Simulation summary

Task: estimate the scalar-relativistic r2SCAN result for the Ta–Hg pair (neutral atoms, isolated) (lowest state found, V(r)/(Z_1Z_2e²/4πε_0r)) (remark: not checked against measurements; lacks spin-orbit coupling, which matters here).
Answer: screening function at r = 1.2 Å 0.00184, screening function at r = 1.3 Å 0.00130, screening function at r = 1.4 Å 0.000921, screening function at r = 1.5 Å 0.000654, screening function at r = 1.6 Å 0.000463 and screening function at r = 1.8 Å 0.000226